Simulation summary

* Ta(NMe2)5 adsorbed on bare Ru(0001), adsorbed as the whole molecule, 0.99 per square nanometre: r2SCAN+rVV10 (remark: at best metastable, as a reacted form is lower in r2SCAN+rVV10) largest change in C-N bond length on adsorption 0.033 Å